Computed values

FeGe2 (iron digermanide) (I4/mcm, no. 140), Li-on-Fe substitution, 1 in 8 | PBEsol+DMFT | maximum long-time d-shell magnetic moment in the paramagnetic phase: 1.266 μ_B | largest instantaneous d-shell magnetic moment: 2.030 μ_B
ZrPtIn5 (P4/mmm, no. 123), Cu-on-Pt substitution, 1 in 4 | DFT (r2SCAN) (remark: doubtful) | substitution energy: 1.78 eV
Zr4P3S (R-3m, no. 166) | optB88-vdW | density of states N(E) averaged over approximately EF ± 0.4 eV: 0.468 states/eV per atom
MgAg4Al2 (R-3m, no. 166), Sn-on-Mg substitution, 1 in 4 | DFT (PBEsol) | density of states N(E) averaged over approximately EF ± 0.4 eV: 0.316 states/eV per atom
Ru3NiAl6(010) surface (Amm2, no. 38), 6.5 Å film | DFT (r2SCAN) | surface energy: 1.92 J/m2
Sr2SiO4 (strontium orthosilicate) (Fddd, no. 70), (001) facet, 9.7 Å film | DFT (r2SCAN) | surface energy: 0.81 J/m2
TiNbMo(11-20) surface (P3m1, no. 156), 11.2 Å film | HSE03+SOC | calculated VBM–CBM gap: 0.00 eV
Nb3VO8 (Pm, no. 6) | DFT (PBEsol) (remark: doubtful) | formation energy per atom: -2.48 eV/atom
MgRuNiAl(110) surface (F-43m, no. 216), 8.4 Å film | DFT (r2SCAN) (remark: doubtful) | density of states N(E) averaged over approximately EF ± 0.2 eV: 0.704 states/eV per atom
Sr2MnS2F2 (P-4m2), In substituting for Mn, 1 in 4 | DFT (r2SCAN) | a-axis lattice constant: 3.958 Å | c: 8.977 Å | avg. dopant–NN distance (4 neighbors): 2.637 Å | ΔV_atom/V_atom: 2.781 %
Y2Sc2GeBiTe2 (P2/m) | BEEF-vdW | density of states N(E) averaged over approximately EF ± 0.4 eV: 0.393 states/eV per atom | enthalpy of mixing ΔH_mix from the P2/m end members Sc4GeBiTe2 and Y4GeBiTe2: 34.46 meV atom⁻¹
NbRuP(010) surface (Pnma, no. 62), 3.7 Å film | DFT (r2SCAN) | E_vac − EF: 4.46 eV